At the GGA-PBEsol level, the (11-20) surface of InSnSb (space group R3m) (6.3 Å film) shows a DOS within ~0.2 eV of EF of 0.253 states/eV per atom.
According to vdW-DF3-opt2, a HgCd2S2Se(100) slab (space group Cmc21) (6.3 Å thick film) has a VBM depth below vacuum of 5.9 eV.